DFT results

Compound  Symmetry  Theory  Remark  Energy of mixing from PdIn3 and PdCd3 in the Cmcm structure [meV/atom]
Pd2Cd5In  P3m1  DFT-PBEsol  doubtful: the cell and its end members may not have kept one structure  -13.52
Pd2Cd3In3  Amm2  AM05  doubtful: it includes the strain energy of another functional's geometry  -11.94